{"formula": "orthorhombic AsCd2Cs4Mg2Sb3", "sg": "Fmm2, orthorhombic", "xc": "r²SCAN", "effective mass of electrons [m₀]": 0.20}
{"formula": "orthorhombic ClGeI3Rb2", "sg": "Immm, orthorhombic", "xc": "GGA-PBEsol", "effective mass of electrons [m₀]": 0.12}
{"formula": "Ga2Si2O7", "sg": "P21/c", "xc": "r2SCAN+D3(BJ)", "effective mass of electrons [m₀]": 0.40}
{"formula": "hexagonal MgPbSSe", "sg": "P-6m2, hexagonal", "xc": "MS2", "remark": "doubtful", "effective mass of electrons [m₀]": 0.71}
{"formula": "monoclinic Hg2S2SeTe7Zn8", "sg": "C2, monoclinic", "xc": "DFT-LDA", "effective mass of electrons [m₀]": 0.06}
{"formula": "tetragonal AuBr6Cs2Cu", "sg": "I4/mmm, tetragonal", "xc": "r2SCAN+rVV10", "effective mass of electrons [m₀]": 0.55}
{"formula": "monoclinic Cu2Ga4P2SSe3", "sg": "C2, monoclinic", "xc": "GGA-PBEsol", "remark": "doubtful: the gap is so narrow that the bands may be inverted", "effective mass of electrons [m₀]": 0.06}
{"formula": "tetragonal GaI5Rb4", "sg": "I4, tetragonal", "xc": "MS-PBEl", "effective mass of electrons [m₀]": 0.68}
{"formula": "orthorhombic Cl3K2Tl", "sg": "Immm, orthorhombic", "xc": "r²SCAN", "remark": "doubtful", "effective mass of electrons [m₀]": 1.09}
{"formula": "Ga5P3As2", "sg": "Imm2", "xc": "BLYP", "effective mass of electrons [m₀]": 0.07}
{"formula": "BaSrSn3O8", "sg": "Cm", "xc": "N12", "effective mass of electrons [m₀]": 0.39}
{"formula": "monoclinic HgMgS3SeZn2", "sg": "Cm, monoclinic", "xc": "r²SCAN", "effective mass of electrons [m₀]": 0.17}
{"formula": "tetragonal Al2CuLiSe4", "sg": "I-42m, tetragonal", "xc": "PBEsol+D3", "effective mass of electrons [m₀]": 0.18}
{"formula": "NiRe2O8", "sg": "P-3m1", "xc": "HISS", "remark": "doubtful", "effective mass of electrons [m₀]": 2.05}
{"formula": "Y8Si3Ge5O28", "sg": "P1", "xc": "GGA-PBEsol", "effective mass of electrons [m₀]": 0.51}
{"formula": "KRb3AuBr2Cl", "sg": "Pm", "xc": "r²SCAN", "remark": "doubtful", "effective mass of electrons [m₀]": 0.64}
{"formula": "rhombohedral I2Mg2Se", "sg": "R-3m, rhombohedral", "case": "sheet, 1-layer", "xc": "r2SCAN+rVV10", "effective mass of electrons [m₀]": 0.31}
{"formula": "K2Sr2STe2", "sg": "Immm", "xc": "HSE", "effective mass of electrons [m₀]": 0.27}
{"formula": "InAlSe3", "sg": "R3m", "case": "sheet, 1 layer", "xc": "r2SCAN+D3(BJ)", "effective mass of electrons [m₀]": 0.19}
{"formula": "monoclinic BiSb3Te6", "sg": "P2_1/m, monoclinic", "xc": "GGA-PBEsol", "remark": "doubtful: the gap is so narrow that the bands may be inverted", "effective mass of electrons [m₀]": 0.18}
{"formula": "rhombohedral Ag3AsO3", "sg": "R3c, rhombohedral", "xc": "r2SCAN+D4", "effective mass of electrons [m₀]": 1.00}
{"formula": "rhombohedral PtS6SnTi", "sg": "R3, rhombohedral", "case": "sheet, 4-layer slab", "xc": "r2SCAN+rVV10", "effective mass of electrons [m₀]": 1.00}
{"formula": "tetragonal Cd2HgS2Te", "sg": "I-4m2, tetragonal", "xc": "r²SCAN", "effective mass of electrons [m₀]": 0.07}
{"formula": "monoclinic Se3TeW2", "sg": "P2/m, monoclinic", "xc": "r2SCAN+D3(BJ)", "effective mass of electrons [m₀]": 0.50}